Compound  Space group  Case  Method  Remark  Base-10 logarithm of the solid solubility of nitrogen at 100 °C in atoms per matrix atom  Base-10 logarithm of the solid solubility of nitrogen at 400 °C in atoms per matrix atom  Base-10 logarithm of the solid solubility of nitrogen at 800 °C in atoms per matrix atom
silver  Fm-3m  vacancy-trapped nitrogen, exposed to NH$_{3}$ and H$_{2}$ at 1 bar each, equilibrium vacancy population, compound formation suppressed  r²SCAN+rVV10 on rescaled r²SCAN geometries  not checked against measurements; a site further from the vacancy may bind it more  -58.8  -31.4  -18.5
osmium  P6$_{3}$/mmc  interstitial N atom ($\mathrm{N_{i}}$), in equilibrium with NH$_{3}$ and H$_{2}$ at 1 bar each, compound phases excluded  r2SCAN  this method missed its lab check on heats of solution  -52.4  -28.6  -17.3
dimolybdenum carbide  Pbcn  interstitial N atom ($\mathrm{N_{i}}$), N_C plus the kicked-out C atom, p_NH$_{3}$ = p_H$_{2}$ = 1 bar, competing compounds not considered  r²SCAN+rVV10 on rescaled r²SCAN geometries  not checked against measurements; the lowest interstitial has a host atom off its site, which may take a high barrier to reach; in the undisturbed crystal it would dissolve less, bind to vacancies more strongly and perhaps move faster  -14.5  -7.5  -4.0
vanadium aluminum carbide  P6$_{3}$/mmc  interstitial N atom ($\mathrm{N_{i}}$), in equilibrium with NH$_{3}$ and H$_{2}$ at 1 bar each, compound phases excluded  PBEsol on rescaled r²SCAN geometries  not checked against measurements; beyond the dilute limit, so only a formal value  -0.8  -0.2  0.2